Simulation summary

1. ZnCo2O4 [Fd-3m], neutral Zn vacancy, 28-atom cell: LDA+U (remark: doubtful: the run may have ended in a false, metastable or unconverged electronic or spin state) total spin magnetic moment of the cell 6 μB, largest local spin magnetic moment μ_spin 1.566 μB
2. Ga2 Sb1 Y1 [P4/mmm, #123], V_Y (q = 0) defect, 32-atom cell: DFT-PBEsol DOS within ~0.4 eV of EF 0.446 states/eV per atom